According to r²SCAN+rVV10, NiAl (110) on a Na2O (110) substrate has an interfacial separation of 2.19 Å. At the r²SCAN+rVV10 with HSE06 band edges level, the AlInP2 (001) (P-4m2) [zincblende (100)]/ZnSe (100) (F-43m) heterojunction, lattice match 2 (remark: not checked against measurements) shows a valence band discontinuity ΔE_v (positive if higher in AlInP2) of -0.09 eV and a conduction band discontinuity ΔE_c (positive if higher in AlInP2) of -0.24 eV. According to r²SCAN+rVV10, Au (001) on a diamond-type C (110) substrate (remark: this method failed its lab check) has an interfacial cleavage energy of 2.34 J/m^2 and an effective work of adhesion min(W_sep, 2γ_metal) of 2.34 J/m^2. Experiment gives Au on C (diamond) a work of adhesion of 0.12 J/m² (liquid metal, contact angle). At the r²SCAN+rVV10 level, PtSSe/MoS2 bilayer shows a binding energy between the layers of 16.05 meV/Å², an interlayer spacing of 3.512 Å and an interface dipole of -0.034 eV. At the r²SCAN+rVV10 with HSE06 band edges level, the Cr3Si (100) (Pm-3n)/Lu2O3 (100) (Ia-3) interface (remark: this method failed a lab check: a barrier's change between two metals on one substrate) shows an electron Schottky barrier of 1.71 eV and a hole Schottky barrier of 4.00 eV. According to r²SCAN+rVV10, Fm-3m HgF2(100) on Fm-3m MnSe(100) has a work of separation (WoS) of 1.97 J/m^2, a closest atomic contact across the interface of 1.94 Å and an interface dipole of 2.24 eV. According to r²SCAN+rVV10 with HSE06 band edges, the GdSb (100) (Fm-3m)/Ge2Sb2Te5 (0001) (P-3m1) interface (remark: this method failed a lab check: a barrier's change between two metals on one substrate; 4f levels left out) has an electron Schottky barrier of -0.10 eV and a hole Schottky barrier of 0.43 eV. According to r²SCAN+rVV10 with HSE06 band edges, the CdSe (110) (F-43m)/CuAlTe2 (110) (I-42d) heterojunction, lattice match 4 (remark: this method missed its lab check) has a valence band discontinuity ΔE_v (positive if higher in CdSe) of -0.73 eV and a conduction band discontinuity ΔE_c (positive if higher in CdSe) of -1.45 eV. According to r²SCAN+rVV10, Fd-3m Ag2MoO4(110) on Fm-3m RbCl(110) has a work of separation (WoS) of 0.72 J/m^2, a closest atomic contact across the interface of 2.43 Å and an interface dipole of 1.06 eV. At the r²SCAN+rVV10 level, BN (110) (F-43m) with a Li2S (111) (Fm-3m) overlayer shows a work of separation (WoS) of 0.71 J/m^2, a closest atomic contact across the interface of 2.07 Å and an interface dipole of -0.84 eV. According to r2SCAN meta-GGA, a Re3La gate on a-Al2O3 (remark: a learned potential made the glass) has a vacuum work function of the electrode cleaved from the insulator of 2.598 eV and an unrelaxed work of separation of 2.482 J/m^2. At the r²SCAN+rVV10 level, WTeS/In2Se3-oct bilayer shows a binding energy between the layers of 15.89 meV/Å², an interlayer spacing of 3.336 Å and an interface dipole of -0.207 eV. According to r²SCAN+rVV10, Pm-3n Nb3Sn(100) on Fm-3m KF(100) (remark: this method failed a lab check: work of separation) has a work of separation (WoS) of 0.79 J/m^2. According to r²SCAN+rVV10 with HSE06 band edges, CuPd (110) on a LiCl (110) substrate has an electron Schottky barrier of 4.10 eV. At the r2SCAN meta-GGA level, Ni2Si deposited on Si (001), with interfacial In shows an interfacial energy of 1.27 J/m^2. According to r²SCAN+rVV10, CoAl (110) on a TiSi (210) substrate has an interfacial cleavage energy of 3.19 J/m^2, an effective work of adhesion min(W_sep, 2γ_metal) of 3.19 J/m^2, a Young–Dupré contact angle of 79 degrees and an interfacial separation of 1.81 Å. According to r²SCAN+rVV10, Bi2Se3 (0001) (R-3m) with a MoO2 (010) (P2_1/c) overlayer (remark: this method failed a lab check: work of separation) has a work of separation (WoS) of 0.22 J/m^2. At the r²SCAN+rVV10 level, Gd2O3 (110) (Ia-3) with a TlBr (110) (Pm-3m) overlayer shows a work of separation (WoS) of 1.01 J/m^2, a closest atomic contact across the interface of 2.59 Å and an interface dipole of 1.46 eV. According to r²SCAN+rVV10 with HSE06 band edges, the In (101) (I4/mmm)/AlInAs2 (112) (P-4m2) [zincblende (110)] interface (remark: this method failed a lab check: a barrier's change between two metals on one substrate) has an electron Schottky barrier of 0.75 eV and a hole Schottky barrier of 0.65 eV. At the r2SCAN meta-GGA level, a crystalline TiWN2 gate on a-ZrO2, interfacial oxygen 4.5 nm⁻² (remark: a learned potential made the glass) shows a vacuum work function of the electrode cleaved from the insulator of 6.071 eV. At the r2SCAN meta-GGA level, Cu on AlGaAs2(110) shows an interfacial energy of 1.08 J/m^2. According to r²SCAN+rVV10 with HSE06 band edges, the Si3N4 (10-10) (P31c)/Pb2OClF (010) (Cmme) heterojunction has a valence band discontinuity ΔE_v (positive if higher in Si3N4) of 0.11 eV and a conduction band discontinuity ΔE_c (positive if higher in Si3N4) of 2.92 eV. According to r²SCAN+rVV10, I41/a CaZnF4(001) on P-4m2 Si3Ge(110) [diamond structure (100)] has a closest atomic contact across the interface of 1.72 Å and an interface dipole of -1.32 eV. At the r²SCAN+rVV10 level, Au (001) on a Si2N2O (110) substrate shows an interfacial separation of 1.99 Å.